Computed values

We ran GFN1-xTB (tight binding) on ordered Si0.5Ge0.5 [C2/m] (+0.75% biaxial strain in the (100) plane) and found that its hole effective mass (harmonic mean over directions) is 0.158 m₀, its energy relative to the unstrained structure is 1.218 meV per atom and its mean in-plane normal stress in the tension-positive convention is 1.114 GPa.
When BiAl3O6 [Pm] is calculated with mBJ, the hole effective mass (harmonic mean over directions) is 1.329 m₀.
When InCuCs2Br6 [I4/mmm] is calculated with GGA-PBE, the hole effective mass (harmonic mean over directions) is 1.020 m₀.
We ran vdW-DF on rutile TiO2 [P42/mnm] (+5.4% shear strain between [110] and [001]) and found that its hole effective mass (harmonic mean over directions) is 3.522 m₀, its energy relative to the unstrained structure is 11.20 meV per atom and its shear stress σ_s is 6.068 GPa. Experimentally, unstrained TiO2 (anatase, I41/amd) has a hole mass of 0.8 m_e (298 K).
We ran r²SCAN on ordered Sn0.75Si0.25O2 [P2/m] (at 5 GPa) and found that its hole effective mass (harmonic mean over directions) is 1.578 m₀.
When 10H-ZnS [P6_3mc] (-1.5% uniaxial strain along [11-20]) is calculated with DFT-LDA, the hole effective mass (harmonic mean over directions) is 0.389 m₀. In the lab, unstrained ZnS (phase not stated) shows a hole mass of 0.59 m_e.
When TaScPb2O6 [Pmm2] is calculated with GGA-PBE (remark: doubtful), the hole effective mass (harmonic mean over directions) is 0.577 m₀.
We ran r2SCAN+D3(BJ) on CuI [P3m1] and found that its hole effective mass (harmonic mean over directions) is 0.723 m₀. Measurements on CuI (F-43m) find a hole mass of 1.4 m_e (from emission band temperature shift, exciton-electron collision emission).